compound & case & theory & remark & result \\
\hline
a-SiO$_2$ (4.1 OH/nm²) & reaction O-H* + PCl3 → O-PCl2* + HCl, 1.45 nm² of surface per supercell & optB88-vdW//r2SCAN+rVV10 & r2SCAN+rVV10 missed its lab check on barriers; one patch of a glass that a learned potential made; the slab has a lower form & activation barrier from the adsorbed state 1.42 eV; E$_{TS}$ relative to the separated reactants 0.60 eV \\
chlorine-terminated Si(001)-2×1 surface with SB steps in the rebonded configuration & reaction SiCl2(g) + Cl* → SiCl3* (insertion in a surface bond) at a surface Si atom that is rebonded to a step, slab model with a 4.73 nm² lateral cell & HSE06-D3(BJ)//r2SCAN+rVV10 with a ωB97M-V cluster correction & not checked against measurements & activation energy from the adsorbed state 0.67 eV; E$_{TS}$ relative to separated reactants 0.10 eV; reverse activation energy 1.98 eV; energetic span of the reaction path (largest rise from any state to a later one) 0.67 eV \\